amorphous InGaZnO4, one H2 molecule, at one cell's bottleneck, in a ring of 2 Ga, 1 In, 1 Zn and 4 O atoms, centred 1.75 Å from the nearest atom of the undisturbed glass, closest contact H to O 1.88 Å, at the transition state | r²SCAN+rVV10 (remark: a learned potential made the glass; for the intact gas, which may also react with the glass; a lower path may be missing) | highest harmonic frequency of the guest (host atoms fixed): 4090 cm-1 | rigid-host harmonic frequency ω of guest mode 2 (in descending order of frequency): 1100 cm-1 | 3rd highest harmonic frequency of the guest (host atoms fixed): 950 cm-1 | 4th highest harmonic vibrational wavenumber of the guest in the rigid glass: 890 cm-1 | 5th highest harmonic vibrational wavenumber of the guest in the rigid glass: 500 cm-1
hydroxylated monoclinic ZrO2(-111), with 4.5 bridging OH per nm², reaction [C4H10O3P]H* + MoO2Cl2 → [C4H10O3P]MoO2Cl* + HCl at a full inhibitor layer of butylphosphonic acid (bound by BuPO3H2 + OH* → PC4H10O3* + H2O; 4.5 per nm²), 1.33 nm² cell, gas at 10 Pa | transition-state theory on HSE06-D3(BJ)//r²SCAN+rVV10 (remark: not checked against measurements; a chelated product may be lower; an unconfirmed saddle; the reference layer relaxed to a lower form; the separated products may be too high; with estimated vibrations) | log₁₀ of the net reaction rate per surface site (s⁻¹) at 250 °C, side reactions ignored: -2.7 | log₁₀ of the net reaction rate per surface site (s⁻¹) at 400 °C, side reactions ignored: -2.1 | log₁₀ of the net reaction rate per surface site (s⁻¹) at 550 °C, side reactions ignored: -1.7
strontium-doped tetragonal Hf₀.₅Zr₀.₅O₂ (space group P42/nmc) with Sr on 3.12% of its cation sites and compensating vacancies on 1.56% of its O sites, epitaxial constraint: polar phase (111), biaxial strain 0%, orientation of lowest energy for this phase, 1 SQS, Zr₁₆Hf₁₅SrO₆₃ | r²SCAN+rVV10 | effective CN of O: 3.3 | average bond distance of O to its bonded neighbors: 2.145 angstrom
wurtzite zinc monoxide in P6₃mc, N_{O}-V_{Zn} complex, charge 0, spin 1/2, about C1 symmetry, nucleus: O with 4 Zn at 1.92 to 1.99 Å, 2.79 Å from the atom with the most spin | DD-PBE0 on HSE06 geometries (remark: this charge is never the stable one) | ¹⁷O A_iso: -0.04 MHz | ¹⁷O anisotropic hfi parameter (A∥ − a)/2: -2.70 MHz | ¹⁷O nuclear quadrupole coupling e²Qq/h: -0.97 MHz | spin-up minus spin-down electron count in the atom's Voronoi cell: 0.013 electrons
hcp Ru (112̄1)[11̄00] symmetric tilt grain boundary containing Ti, 1 solute atom per 0.84 nm² | r2SCAN (remark: not checked against measurements; the host has moments that may be an artifact) | E_seg^FS (substitutional site in bulk Ru → as-cleaved surface site, negative = bound): -0.53 eV
amorphous Al2O3 with 7.2 OH per nm², reaction O-[C3H9Si]* + HfCl4 → O-HfCl3* + [C3H9Si]Cl at a full inhibitor layer of (dimethylamino)trimethylsilane (bound by SiMe3(NMe2) + H* → SiC3H9* + C2H7N; 2.7 per nm²), less one molecule per cell,, 1.11 nm² cell | r²SCAN+rVV10 (remark: one patch of a glass that a learned potential made; the slab has a lower form) | Si–Cl distance between the reacting atoms in the transition state: 2.33 angstrom | Hf–O distance between the reacting atoms in the transition state: 2.13 angstrom | Si–O distance between the reacting atoms in the transition state: 2.11 angstrom | Hf–Cl distance between the reacting atoms in the transition state: 2.49 angstrom
Th solute at the fcc Ir Σ5 (001) twist grain boundary, 1 solute atom per 0.74 nm² | RPBE (remark: the same calculation in r2SCAN missed its lab check) | minimum segregation energy over all sites, relative to a substitutional site in bulk Ir (negative if bound): -2.04 eV
free-standing (110) slab of tetragonal (P42/nmc) Hf₀.₅Zr₀.₅O₂ with 2 cation layers, indexed with a = 3.6 Å, b = 3.6 Å, c = 5.2 Å, alternating Hf/Zr layers, coverage of 2 H₂O per 26 Å² surface cell on each side | PBEsol on r²SCAN+rVV10 geometries (remark: not checked against measurements; sensitive to the arrangement of H) | absolute difference in E_vac between the top and bottom surfaces: 0.01 eV
TiN(111) surface with a full O monolayer at bulk-continuation N sites, one in three O present as O-H, reaction O-[C5H13O2Si]* + Ru(EtCp)2 → O-Ru(EtCp)* + [C5H13O2Si]EtCp (Ru(EtCp)2 = bis(ethylcyclopentadienyl)ruthenium) at a full inhibitor layer of trimethoxy(propyl)silane (bound by Si(nPr)(OMe)3 + H* → SiC5H13O2* + CH4O; 1.8 per nm²), A = 1.62 nm², P = 10 Pa | transition-state theory on rev-vdW-DF2//r²SCAN+rVV10 (remark: not checked against measurements; a surface atom is drawn up, over an unknown barrier; from a constrained structure, not a true saddle; other bonds change too; the final products' energy is unknown; with estimated vibrations) | log₁₀ of the net reaction rate per surface site (s⁻¹) at 150 °C, side reactions ignored: -66.8 | log₁₀ of the net reaction rate per surface site (s⁻¹) at 250 °C, side reactions ignored: -54.2 | log₁₀ of the net reaction rate per surface site (s⁻¹) at 350 °C, side reactions ignored: -45.6
wurtzite AlN with Hf on 8.33% of the cation sites and C on 8.33% of the anion sites, stress-free, one quasi-random Al44Hf4C4N44 cell, single domain | HSE06 (remark: not checked against measurements) | stiffness matrix element C11: 377 GPa | stiffness matrix element C12: 153 GPa | stiffness matrix element C13: 111 GPa | stiffness matrix element C33: 339 GPa | stiffness matrix element C44: 124 GPa
HfO2 in Pca21, Mg on Hf's site next to a vacancy of O, in its lowest form at each charge | HSE06 (remark: not checked against measurements) | lowest principal value of the force dipole tensor at defect charge q = 0 (positive when it dilates the crystal): -5.6 eV | middle principal value of the elastic dipole tensor Pij at q = 0 (positive = expands the crystal): 2.2 eV | highest principal component of the elastic dipole tensor, P_max (charge state 0, positive for expansion of the host): 4.8 eV
alpha-quartz SiO2 in P3221, As on Si's site next to N on O's site, charge +1, spin 1/2, about C1 symmetry, nucleus: N with 1 As at 1.76 Å and 1 Si at 1.76 Å, part of the defect and with the most spin | HSE06 | smallest-magnitude principal value of the ¹⁴N hyperfine tensor: -14.6 MHz | principal component of A(¹⁴N) with the second-largest magnitude: -15.4 MHz | largest-magnitude principal value of the ¹⁴N hyperfine tensor: 108 MHz | core-polarization correction to the ¹⁴N Fermi-contact hyperfine coupling: -40.9 MHz